Computed values

Q: What does PBE0-D3(BJ)/SMD//B3LYP-D4 with no outer waters give for the aqueous conversion of [La(HO2)2(H2O)5]⁺ (distorted tricapped trigonal prismatic, singlet, ligand bound by 2 O and 2 OH, protonated at coordinated O ×2) to [La(HO2)2(H2O)6]⁺ (capped square antiprismatic, singlet, ligand bound by 2 O and 1 OH, protonated at O and coordinated O) (balanced by liquid water; ligand, in any protonation state: peroxide) (remark: not checked against measurements)?
A: The standard Gibbs energy change at 25 °C is 18.6 kJ/mol.

Q: What does LC-ωPBE-D3(BJ)/SMD//B3LYP-D4 with no outer waters give for the aqueous conversion of [Ti(HCO3)(OH)3(H2O)2] (distorted octahedral, singlet, ligand bound by 1 O, protonated at O) to [Ti(CO3)(OH)2(H2O)2] (octahedral, singlet, ligand bound by 2 O) (balanced by liquid water; ligand, in any protonation state: carbonate) (remark: not checked against measurements)?
A: The standard Gibbs energy change at 25 °C is -6.2 kJ/mol.

Task: estimate the r2SCAN-D4/SMD//B3LYP-D4 with no outer waters result for the aqueous conversion of [Zn(CN)(H2O)5]⁺ (octahedral, singlet, ligand bound by 1 C) to [Zn(CN)(H2O)3]⁺ (tetrahedral, singlet, ligand bound by 1 C) (balanced by liquid water; ligand, in any protonation state: cyanide) (remark: not checked against measurements).
Answer: standard Gibbs energy change at 25 °C 8.0 kJ/mol

Task: estimate the ωB97M-V/SMD//B3LYP-D4 with 12 explicit outer waters and a learned potential's vibrations result for the aqueous conversion of [Ag(NH2OH)2(H2O)2]⁺ (seesaw, singlet, ligand bound by 2 amine N, protonated at O on N ×2) to [Ag(NH2OH)2]⁺ (linear, singlet, ligand bound by 2 amine N, protonated at O on N ×2) (balanced by liquid water; ligand, in any protonation state: hydroxylamine) (remark: not checked against measurements; unsure by about 10 kJ/mol).
Answer: standard Gibbs energy change at 25 °C 6.0 kJ/mol

Q: What does LC-ωPBE-D3(BJ)/SMD//B3LYP-D4 with no outer waters give for the aqueous conversion of [Zn(C3H4N2)(H2O)5]²⁺ (octahedral, singlet, ligand bound by 1 ring N, protonated at ring N) to [Zn(C3H4N2)(H2O)4]²⁺ (trigonal bipyramidal, singlet, ligand bound by 1 ring N, protonated at ring N) (balanced by liquid water; ligand, in any protonation state: pyrazole) (remark: not checked against measurements)?
A: The standard Gibbs energy change at 25 °C is 4.9 kJ/mol.

Q: What does ωB97M-V/SMD//B3LYP-D4 with 12 explicit outer waters and a learned potential's vibrations give for the aqueous conversion of [LaF6(H2O)]³⁻ (capped trigonal prismatic, singlet) to [LaF6]³⁻ (octahedral, singlet) (balanced by liquid water) (remark: not checked against measurements; unsure by about 10 kJ/mol)?
A: The standard Gibbs energy change at 25 °C is 3.0 kJ/mol.

Q: What does PBE0-D3(BJ)/SMD//B3LYP-D4 with no outer waters give for the aqueous conversion of [Al(C4H2O4)(H2O)4]⁺ (octahedral, singlet, ligand bound by 2 carboxyl O) to [Al(C4H3O4)(OH)(H2O)4]⁺ (octahedral, singlet, ligand bound by 1 carboxyl O, protonated at carboxyl O) (balanced by liquid water; ligand, in any protonation state: maleate) (remark: not checked against measurements)?
A: The standard Gibbs energy change at 25 °C is 14.1 kJ/mol.

Task: estimate the r2SCAN-D4/SMD//B3LYP-D4 with no outer waters result for the aqueous conversion of [Hg(C2O4)(H2O)3] (distorted square pyramidal, singlet, ligand bound by 2 carboxyl O) to [Hg(C2HO4)(OH)] (linear, singlet, ligand bound by 1 carboxyl O, protonated at carboxyl O) (balanced by liquid water; ligand, in any protonation state: oxalate) (remark: not checked against measurements).
Answer: standard Gibbs energy change at 25 °C -10.8 kJ/mol

Task: estimate the LC-ωPBE-D3(BJ)/SMD//B3LYP-D4 with no outer waters result for the aqueous conversion of [Au(C2H8NO)(OH)(H2O)2]³⁺ (square planar, singlet, ligand bound by 1 amine N, protonated at alcohol O ×2) to [Au(C2H7NO)(H2O)3]³⁺ (square planar, singlet, ligand bound by 1 amine N, protonated at alcohol O) (balanced by liquid water; ligand, in any protonation state: ethanolamine) (remark: not checked against measurements; a structure keeps a stray imaginary mode).
Answer: standard Gibbs energy change at 25 °C 4.1 kJ/mol

Task: estimate the r2SCAN-D4/SMD//B3LYP-D4 with no outer waters result for the aqueous conversion of [Co(C2H3O2)(H2O)5]⁺ (octahedral, quartet, ligand bound by 1 carboxyl O) to [Co(C2H3O2)(H2O)3]⁺ (trigonal bipyramidal, quartet, ligand bound by 2 carboxyl O) (balanced by liquid water; ligand, in any protonation state: acetate) (remark: not checked against measurements).
Answer: standard Gibbs energy change at 25 °C 19.4 kJ/mol

Task: estimate the PBE0-D3(BJ)/SMD//B3LYP-D4 with no outer waters result for the aqueous conversion of [Cu(C2O4)(H2O)4] (octahedral, doublet, ligand bound by 2 carboxyl O) to [Cu(C2O4)(H2O)3] (square pyramidal, doublet, ligand bound by 2 carboxyl O) (balanced by liquid water; ligand, in any protonation state: oxalate) (remark: not checked against measurements).
Answer: standard Gibbs energy change at 25 °C -6.5 kJ/mol

Q: What does ωB97M-V/SMD//B3LYP-D4 with no outer waters give for the aqueous conversion of [Cu(CH3O3S)(H2O)5]⁺ (octahedral, doublet, ligand bound by 1 sulfuryl O) to [Cu(CH3O3S)(H2O)4]⁺ (square pyramidal, doublet, ligand bound by 1 sulfuryl O) (balanced by liquid water; ligand, in any protonation state: methanesulfonate) (remark: not checked against measurements)?
A: The standard Gibbs energy change at 25 °C is 4.4 kJ/mol.